First-principles data

* AgF2H (space group R-3m), +1% biaxial strain in the (0001) plane: DFT (PBEsol) frequency of the lowest Γ-point optical mode (negative values denote imaginary frequencies) 107.6 1/cm, one-third of the trace of the high-frequency dielectric tensor 2.465, directionally averaged long-wavelength refractive index 1.570
* Co-Ir-Al compound Co4IrAl5 (space group P4/mmm, no. 123): MACE-MPA-0 (machine-learned potential) formation enthalpy -0.7 eV/atom